monoclinic Al5As4InP2 (Pm), neutral vacancy on the As sublattice (VAs) (site 2 of 4), 24-site supercell by MS2 => calculated widest band gap in the vicinity of the Fermi level 0.682 eV, calculated energy gap between occupied and unoccupied states 0.000 eV
hexagonal Hf₃Zr₃AlBi₂ (P6̄2m, #189), neutral aluminum on the bismuth site, 27-atom host supercell, chemical potentials taken from the elemental phases by DFT-r2SCAN => formation energy 0.57 eV
tetragonal ordered AlP0.8Sb0.2 (I-4), neutral vacancy on the Sb sublattice (VSb), 40-site supercell by DD-r²SCANH (remark: doubtful) => calculated widest band gap in the vicinity of the Fermi level 1.154 eV
cubic IrNb3 (Pm-3n), substitutional Hf on the Ir site (HfIr), 1/8 substitution by DFT-PBEsol (remark: doubtful) => ΔE_sub 2.19 eV
orthorhombic Co3Cu (Pmmn) by EAM (force field) => Hill shear modulus 65.18 GPa, Young's modulus E in the Hill approximation 173.6 GPa, ω_max(Γ) of the simulation cell 310.1 1/cm, Poisson's ratio (Voigt–Reuss–Hill average) 0.332, polycrystalline longitudinal elastic wave velocity v_l 5.410 km s⁻¹, transverse acoustic velocity v_T in polycrystalline form 2.714 km s⁻¹
CuNi3Sn2Sb (Cm), (010) surface, 9.9 Å film by DFT-PBEsol => surface energy 1.40 J m⁻²
La2FeAlO6 (I4/m), (100) surface, 8.1 Å film by DFT-PBEsol (remark: not the ground state) => net spin moment 0.50 μB/atom
orthorhombic Al6Fe (Cmcm), substitutional As on the Fe site (AsFe), 1/4 substitution by DFT-PBEsol => density of states within about 0.4 eV of the Fermi energy 0.416 states/eV per atom